formula & functional & remark & thermodynamic threshold energy at 0 K [eV] \\
\hline
gas-phase dissociative ionization e⁻ + BMeI2 → BI2⁺ + CH3 + 2 e⁻ & ωB97M-V//ωB97X-D3(BJ) & not checked against measurements & 11.22 \\
gas-phase dissociative ionization e⁻ + Si(OMe)3(OAc) → Si(OMe)3⁺ + OAc + 2 e⁻ & B2GP-PLYP-D3(BJ)//ωB97X-D3(BJ) & not checked against measurements & 11.36 \\
gas-phase dissociative electron attachment e⁻ + IrCp(C2H4)2 → Ir(C2H4)2⁻ + Cp & B2GP-PLYP-D3(BJ)//ωB97X-D3(BJ) & not checked against measurements & 3.09 \\
dissociative (e,2e) ionization of gas-phase Pd(PF3)2 to PF3⁺ and neutral Pd(PF3) & r2SCAN-D4//ωB97X-D3(BJ) & not checked against measurements & 12.49 \\